Computed values

## aluminium arsenide (space group F-43m), magnesium on the aluminum sublattice at the Al-core 30° Shockley partial dislocation, Burgers vector 1/6⟨112⟩, line along ⟨110⟩, glide plane (111), core structure: glide set, with its core atoms paired along the line, one defect per 16.1 Å of line
r2SCAN results
remark: this method missed its lab check in Si; includes the potential of a charged line, which depends on the cell
binding energy to the dislocation (positive if they attract, Fermi level 0.69 eV above the valence band): 0.96 eV
binding energy to the dislocation (positive if they attract, Fermi level 1.4 eV above the valence band): 0.16 eV

## gaseous Zr(NHMe)(NMe2)3, name: tris(dimethylamido)(methylamido)zirconium
B2GP-PLYP-D3(BJ)//ωB97X-D3(BJ) results
remark: not checked against measurements; the ion is at best metastable
adiabatic electron affinity: -0.51 eV
anion vertical detachment energy: 0.28 eV

## zirconium (space group P6_3/mmc), Be diffusing interstitially
r2SCAN results
magnetic moment of Be (in the lowest state): 0 μB
relaxation volume (in the lowest state): 11.4 Å³
shortest Be-Zr distance (in the lowest state): 2.39 Å

## α-AlF3(01-12) at its fivefold site, ligand transfer F* + AlCl(CH3)2 → CH3* + AlFCl(CH3), which hands CH3 to a top Al atom (originally bonded to 5 F), 1.92 nm² cell
HSE06-D3(BJ)//r2SCAN+rVV10 results
remark: r2SCAN+rVV10 missed its lab check on barriers; a higher saddle may lie on the way; a lower path may exist; the saddle may be that of another motion
activation barrier (from the adsorbed state): 0.77 eV
transition-state energy (relative to the separated reactants): -1.35 eV
reverse barrier (from the adsorbed products): 0.45 eV

## non-crystalline In–Ga–Zn oxide with [In]:[Ga]:[Zn] = 1:1:4, O atom (bonded to 1 Ga and 3 Zn; 3.00 Å from the defect) at an O vacancy holding one H (charge -1; as H on metal; the missing O was bonded to 2 Ga and 2 Zn; nearest metals Zn at 1.3 Å, Ga at 1.9 Å, Ga at 2.4 Å, Zn at 2.5 Å and Zn at 2.9 Å)
LAK on r2SCAN geometries results
remark: such values missed their lab check; a learned potential made the glass; metals trap two of the electrons, and in HSE06 such forms are almost never as stable as charge +1
quadrupole coupling C_Q of ¹⁷O: -3.03 MHz

## adsorbed Mo(C6H6)2 on tetragonal MoSi2(112) (Si termination, 4.8 I/nm² preadsorbed), 1.65 nm² surface supercell
rev-vdW-DF2 results
remark: includes a transfer of charge that depends on the cell, and is probably overstated
longest Mo-C bond length within the adsorbate: 2.30 Å
C-C bond length within the adsorbate: 1.42 Å

## reaction Cu(iPr-amd)* → Cu(CH3CH(CH2)NC(CH3)NCH(CH3)CH3)* + H* on Al-terminated θ-CuAl2(001) precovered with 5.5 C2H5 per nm², 1.83 nm² cell, iPr-amd: N,N'-diisopropylacetamidinate
rev-vdW-DF2 results
remark: the surface itself rearranges; the layer rearranges into a higher form than its reference, and a lower one may exist
C-H distance in the transition state (breaking bond): 1.51 Å
magnitude of the transition state's imaginary frequency (rigid slab): 1382 cm-1
net Bader charge on the adsorbate in the transition state: -1.94 e
zero-point correction to the forward barrier: -0.17 eV

## the reaction Ir(C2H4)2(Cp)* + O* → Ir(cyclo[CCHCHCHCH])(C2H4)2* + OH* on Ir(111) precovered with 5.0 O per nm², 1.61 nm² cell
harmonic transition-state theory on r2SCAN+rVV10//rev-vdW-DF2 results
remark: the same calculation in rev-vdW-DF2 missed its lab check on clean surfaces' barriers; a lower path, on which other bonds change too, may exist; may be too fast, as any rise to the separated fragments isn't counted
log10 of the forward rate constant in s⁻¹ (200 °C, per site at unit coverages): 7.3
log10 of the forward rate constant in s⁻¹ (300 °C, per site at unit coverages): 8.3
log10 of the forward rate constant in s⁻¹ (400 °C, per site at unit coverages): 9.0

## (100) face of TiN with no adsorbed species, one impact of a neutral 15 eV Ar atom, normal incidence, on a line 1.08 Å from N at the top and 1.12 Å from Ti 0.2 Å below the top, slab at 0 K, depth measured down from the highest host atom, negative above it
r2SCAN molecular dynamics results
remark: one trajectory, not a mean
gain in potential energy (at 182.2 fs): 4.66 eV

## oxygen vacancy (V_O) in the vicinity of the Al2SiO5/GaN(0001) interface, 3.0 Å into amorphous Al2SiO5 from interface 1 (Ga face, (0001), of GaN against Al2SiO5), site bonded to 1 Al + 1 Si
HISS results
remark: one site in one model; includes a wider rearrangement of the stack; not converged with the cell's size; a lower structure may be missing; the same calculation in HSE06 missed its lab check
transition level above valence band of GaN (+2/0): 2.63 eV

## alpha-Al2O3 (space group R-3c), vacancy of O next to a vacancy of O, net spin 0 μB at charge +2 and 1 μB at charge +1
HISS results
remark: such values missed their lab check
relaxation energy (charge +2, from the geometry of charge +1): 1.20 eV
Huang Rhys factor (charge +2, from the geometry of charge +1): 18
effective phonon energy (charge +2, along the +2/+1 configuration coordinate): 56 meV
relaxation energy (charge +1, from the geometry of charge +2): 1.18 eV
Huang Rhys factor (charge +1, from the geometry of charge +2): 18
effective phonon energy (charge +1, along the +2/+1 configuration coordinate): 55 meV

## C-doped Σ3(110) twist grain boundary in bcc tungsten, solute coverage of one atom per 0.85 nm²
r2SCAN results
remark: not checked against measurements
free-surface segregation energy from an interstitial site in bulk W (negative if bound) (solute at its most stable site on either fracture surface): -2.40 eV

## parallel bilayer of CdI2-type ZnBr2 on GaSe in AbbA AbC stacking, stacking order: bottom → top, anions: uppercase, in-plane lattices: strained to match
LDA results
remark: not checked against measurements
energy relative to AbbA BcA stacking: 48.51 meV per unit cell
interlayer spacing between the facing atomic planes: 3.791 Å
electrostatic potential step (vacuum above minus below): 30.5 mV

## CaMgSi2O6 (amorphous), reaction Si-O + NH3 → Si-NH2 + H-O of one molecule with one Si-O bond, at one 1.6 Å bond picked as typical, with the attacked Si bonded to 4 O, and the leaving O to 1 Si, 1 Mg and 1 Ca at angles of 118° and 144° to the bond, in the product
r2SCAN+rVV10 results
remark: a learned potential made the glass; other bonds change too
distance from the attacked Si to the leaving O: 3.18 Å
distance from the attacked Si to the molecule's N: 1.74 Å
distance from the molecule's N to the transferred H: 2.51 Å
distance from the leaving O to the transferred H: 0.97 Å

## a-In-Zn-O (cation ratio In:Zn = 1:1), O atom (bonded to 1 In and 2 Zn at 1.90 to 2.13 Å), pristine, quenched model 6
r2SCAN with semicore states results
remark: such values missed their lab check; a learned potential made the glass
quadrupole coupling C_Q of ¹⁷O: 1.94 MHz

## interstitial H in amorphous In-Al-Zn-O with an In:Al:Zn atomic ratio of 3:1:2
HSE06 results
remark: a learned potential made the glass; the activation energy is too high, to judge by measurements on In-Ga-Zn oxides
standard deviation over samples of the long-range migration barrier from the deepest site (charge +1): 0.16 eV